DFT results

At the r²SCAN level, In7P2As3Sb2 (R3m) (+1.5% uniaxial strain along [0001]) shows a total energy per atom referenced to zero strain of 1.883 meV/atom and a uniaxial stress σ (positive in tension) of 1.375 GPa.